First-principles data

a-HfO2 functionalized with OH at 6.7 groups/nm², C atom (bonded to 3 H and Si; one of 3 alike) of intact adsorbed SiMe3(OEt), coverage 0.84 per nm² / r2SCAN ΔSCF on r2SCAN+rVV10 geometries (remark: its lab check passed, but had no case like this; one small patch, and a learned potential made the glass) / C 1s core-electron binding energy (CEBE) from the adsorbate-free substrate's vacuum level on a scale anchored to one measured line 288.81 eV
Mo(110) with one threefold-site O atom per two top-layer Mo atoms (2×1 periodicity), C atom (bonded to 3 H and C) of intact adsorbed acetic acid, coverage 0.89 per nm² / RPBE ΔSCF on r2SCAN+rVV10 geometries / E_B(C 1s) (E_F = 0, calibrated to one experimental line) 285.87 eV
α-cristobalite SiO2(101) with 4.9 single silanols per nm², C atom (in C3H7ClSi; bonded to 3 H and C) of the adsorbed product of the step O-Si(nPr)Cl2* + H → O-Si(nPr)Cl* + HCl (earlier: Si(nPr)Cl3 binds at O-H and loses Cl as HCl), coverage 0.61 per nm² / HSE06 ΔSCF on r2SCAN+rVV10 geometries (remark: its lab check passed, but had no case like this; the product may have lower forms) / C 1s core-electron binding energy (CEBE) from the adsorbate-free substrate's vacuum level on a scale anchored to one measured line 290.14 eV
bare Si(100), with buckled dimers (p(2×2)), C atom (in C5MoO5; bonded to O and Mo; one of 5 alike) of reacted Mo(CO)6 (split into C5MoO5 (on Si) and CO (on Si)), coverage 0.85 per nm² / HSE06 ΔSCF on r2SCAN+rVV10 geometries (remark: its lab check passed, but had no case like this; other products may be lower; less sure, as electrons probably drifted into a level that the hole pulls down) / C 1s core-electron binding energy (CEBE) from the adsorbate-free substrate's vacuum level on a scale anchored to one measured line 292.22 eV